Simulation summary

Q: What does r2SCAN give for Mg2HgZnS4 (I-42m) (remark: signs depend on the cell's orientation)?
A: The piezoelectric coefficient d14 is -9.5 pC/N and the piezoelectric coefficient d36 is -10.1 pC/N.

Task: estimate the r2SCAN result for spinel zinc gallate.
Answer: valence band edge slope dE_v/dT at 300 K with fixed lattice parameters 0.25 meV/K, shift of the valence band top due to zero-point vibrations in a fixed cell 254 meV and fixed-lattice ΔE_VBM(300 K) 288 meV

Task: estimate the r2SCAN result for α-ErLiO2 (remark: has imaginary modes; without LO-TO splitting).
Answer: highest-frequency Γ mode without LO–TO splitting 522 1/cm

Task: estimate the r2SCAN and PBEsol+U result for defect chalcopyrite cobalt thiogallate.
Answer: elastic modulus c16 0.1 GPa

Task: estimate the HSE06 + SOC result for holes in monoclinic GaCd2CuS4 (Cm).
Answer: thermopower at 900 K for a doping level of 1e+18 cm⁻³ 694 μV K⁻¹, thermopower at 900 K for a doping level of 1e+19 cm⁻³ 517 μV K⁻¹, thermopower at 900 K for a doping level of 1e+20 cm⁻³ 321 μV K⁻¹ and thermopower at 900 K for a doping level of 1e+21 cm⁻³ 142 μV K⁻¹

Task: estimate the r2SCAN+rVV10 result for Au3F8 (P21/c).
Answer: vib. free energy (50 K) 49 meV/atom, vib. free energy (100 K) 45 meV/atom, vib. free energy (200 K) 28 meV/atom, vib. free energy (298 K) 3 meV/atom, vib. free energy (600 K) -114 meV/atom and vib. free energy (1000 K) -327 meV/atom

Task: estimate the HSE06 + SOC result for holes in cubic perovskite HgRbF3 (Pm-3m).
Answer: thermopower at 600 K for a doping level of 1e+18 cm⁻³ 732 μV K⁻¹, thermopower at 600 K for a doping level of 1e+19 cm⁻³ 533 μV K⁻¹, thermopower at 600 K for a doping level of 1e+20 cm⁻³ 335 μV K⁻¹ and thermopower at 600 K for a doping level of 1e+21 cm⁻³ 138 μV K⁻¹

Task: estimate the r2SCAN result for monoclinic RuLaCa2O6 (Pc).
Answer: r.m.s. amplitude of vibration of ruthenium parallel to the a axis at 298 K 0.058 Å, Ru rms displacement from equilibrium along b, ⟨u_b²⟩^(1/2), at 298 K 0.057 Å, 298 K rms displacement ⟨u_c²⟩^(1/2) of ruthenium atoms 0.059 Å, r.m.s. amplitude of vibration of oxygen parallel to the a axis at 298 K 0.090 Å, O rms displacement from equilibrium along b, ⟨u_b²⟩^(1/2), at 298 K 0.089 Å and 298 K rms displacement ⟨u_c²⟩^(1/2) of oxygen atoms 0.093 Å